{"compound": "Zn3Se2Te (10-10) surface", "space_group": "P6_3mc", "system": "10.6 Å slab", "method": "PBEsol", "electron affinity [eV]": 3.92}